CCSD(T)//ωB97X-D3(BJ) run on gas-phase dissociative ionization e⁻ + Me2NNH2 → CH3N(CH2)NH2 + H⁺ + 2 e⁻, parent molecule: 1,1-dimethylhydrazine finished: 0 K thermochemical threshold energy = 17.57 eV
B2GP-PLYP-D3(BJ)//ωB97X-D3(BJ) run on gas-phase dissociative electron attachment e⁻ + EtOH → CH3CHOH⁻ + H, parent molecule: ethanol (remark: not checked against measurements) finished: 0 K thermochemical threshold energy = 4.29 eV